Calculated properties

bilayer heterojunction with a MoSe2 top layer and a polar CuBiP2Se6 bottom layer, cells: 2×2 on 1×1, polar layer: strained to match, dipole toward MoSe2, Cu side at the interface / HSE06 on r2SCAN+rVV10 geometries (remark: not checked against measurements) / valence band edge of MoSe2 relative to the vacuum below the polar layer: -6.018 eV / conduction band offset (MoSe2's edge minus the polar layer's): 0.001 eV / conduction band edge of MoSe2 relative to the vacuum below the polar layer: -4.091 eV
van der Waals heterostructure of monolayer MoSe2 on polar monolayer Ga2Se3 (α-In2Se3 structure), 2×2 on √3×√3 R30°, polar layer lattice-matched by strain and polarized away from MoSe2, contact on its octahedral side / rev-vdW-DF2 (remark: not checked against measurements) / valence band edge of MoSe2 relative to the vacuum below the polar layer: -4.506 eV / conduction band offset (MoSe2's edge minus the polar layer's): 1.074 eV / conduction band edge of MoSe2 relative to the vacuum below the polar layer: -2.974 eV
van der Waals heterostructure of monolayer MoSe2 on polar monolayer In2S3 (α-In2Se3 structure), 2×2 on √3×√3 R30°, polar layer lattice-matched by strain and polarized away from MoSe2, contact on its octahedral side / optB86b-vdW (remark: not checked against measurements; rough, as the gap is nearly or fully closed) / valence band edge of MoSe2 relative to the vacuum below the polar layer: -4.288 eV / conduction band offset (MoSe2's edge minus the polar layer's): 1.511 eV / conduction band edge of MoSe2 relative to the vacuum below the polar layer: -2.753 eV